DFT results

[ωB97M-V//ωB97X-D3(BJ)] gaseous HNCO, name: isocyanic acid: cation relaxation energy (E_relaxed − E_neutral geometry) = -0.12 eV
[transition-state theory with Eckart tunneling on ωB97M-V//ωB97X-D3(BJ)] gas-phase ligand exchange IrCp(CO)2 + AlH3 → IrH(CO)2 + AlH2Cp (remark: not checked against measurements; in ωB97M-V at 300 °C it's limited by the products' separation, so only an upper bound; one step's saddle wasn't found in DFT): base-10 logarithm of the high-pressure-limit probability of reaction per collision at 100 °C = -14.4, base-10 logarithm of the high-pressure-limit probability of reaction per collision at 200 °C = -10.8, base-10 logarithm of the high-pressure-limit probability of reaction per collision at 300 °C = -8.8, base-10 logarithm of the high-pressure-limit probability of reaction per collision at 400 °C = -7.8